Simulation summary

formula  symmetry  functional  conduction-band effective mass [m0]
Cd2P2O7  P-1  DFT-r2SCAN  0.44
Cu1 Dy3 Se7 Sn1  P6_3, #173  DFT-r2SCAN  0.53
Gd1 S3 Tl3  P2_1/m, #11  r2SCAN+rVV10  0.32
Bi1 Cl1 I2  C2/m, #12  r2SCAN+rVV10  0.64